Computed values

At the r2SCAN level, BaCa$_2$Zn (P4/mmm, No. 123) shows a density of states within about 0.2 eV of the Fermi level of 1.004 states/eV per atom, a mean Fermi velocity of 3.060 10⁵ m/s, a Drude plasma energy (mean over directions) of 3.388 eV, a Drude plasma energy (in the basal plane) of 3.530 eV, a Drude plasma energy (along c) of 3.083 eV and a resistivity times mean free path, ρλ (mean over directions) of 20.01 10⁻¹⁶ Ω m².